Computed values

Q: What does vdW-DF-cx give for BeHg3S2Se2 in Fmm2?
A: The calculated band gap is 0.16 eV.

Q: What does hybrid DFT (HSE06) give for RbNbSe$_3$ (rubidium niobium selenide) in #36 ((001) plane strained biaxially by +1%)?
A: The calculated band gap is 0.54 eV.

Q: What does DFT (LDA) give for TlTaF$_6$ (thallium tantalum fluoride) in #166?
A: The calculated band gap is 4.36 eV.

Q: What does HSE06+D3(BJ) give for WO$_2$ (tungsten dioxide) in #15?
A: The calculated band gap is 0.00 eV.

Task: estimate the hybrid DFT (HSE06) result for Al3As2Bi in Imm2 (on the lattice of Al3As2Sb).
Answer: calculated band gap 1.24 eV

Task: estimate the hybrid DFT (HSE06) result for As1 In2 P1 in #12.
Answer: calculated band gap 0.00 eV

Q: What does hybrid DFT (HSE06) give for Cd$_2$MgTe$_3$ (cadmium magnesium telluride) in #44?
A: The calculated band gap is 2.06 eV.

Task: estimate the hybrid DFT (HSE06) result for the Co-Ta-Al compound Co$_2$TaAl$_3$ in #65.
Answer: calculated band gap 0.00 eV

Task: estimate the hybrid DFT (HSE06) result for the Cr-Co-Ni compound CrCoNi$_2$ in #123 (lattice parameters set to CrCoPt$_2$ values).
Answer: calculated band gap 0.00 eV

Task: estimate the WC result for GaAl$_4$N$_5$ (gallium aluminum nitride) in #87 (under 8 GPa).
Answer: calculated band gap 3.57 eV

Q: What does hybrid DFT (HSE06) give for Cd1 Mo1 O8 Sr1 W1 in #82?
A: The calculated band gap is 4.34 eV.

Task: estimate the HISS result for Cd4HgS3Te2 in R3m.
Answer: calculated band gap 0.65 eV

Task: estimate the hybrid DFT (HSE06) result for Cd1 Ge1 P1 Sb1 in #24 (lattice parameters set to CdGePAs values).
Answer: calculated band gap 0.93 eV

Q: What does DFT (r2SCAN) give for Al1 B2 Ga1 In2 P6 in #1?
A: The calculated band gap is 0.82 eV.

Task: estimate the hybrid DFT (HSE06) result for K2NaAuO in P4/mmm.
Answer: calculated band gap 1.80 eV

Q: What does GW (G₀W₀@PBEsol) give for Ba$_2$AlTaO$_6$ (barium aluminum tantalate) in #225?
A: The calculated band gap is 5.30 eV.